Within hybrid DFT (HSE06), the germanium–hydrogen complex (Ge_Al–Hᵢ) in alpha-Al₂O₃ (R-3c, #167) (charge +1, spin 1/2, about C1 symmetry, nucleus: Al with 6 O at 1.83 to 1.99 Å, 3.45 Å from the atom with the most spin) (remark: this charge is never the stable one; the isotropic part lacks core polarization) is found to have a ²⁷Al principal hyperfine constant Aii (smallest in magnitude) of 10.8 MHz, an intermediate-magnitude principal value of the ²⁷Al hyperfine tensor of 10.9 MHz and a largest-magnitude principal value of the ²⁷Al hyperfine tensor of 14.9 MHz.